{"compound": "HCOOH* → COOH* + H* on Ir(111) with 1.9 hfac ligands per nm² preadsorbed", "system": "1.61 nm² cell, hfac: hexafluoroacetylacetonate", "method": "optB88-vdW//rev-vdW-DF2", "remark": "the same calculation in rev-vdW-DF2 missed its lab check on clean surfaces' barriers; any barrier to entering the layer is left out", "E_a,app (from the gas-phase reactant) [eV]": -0.07}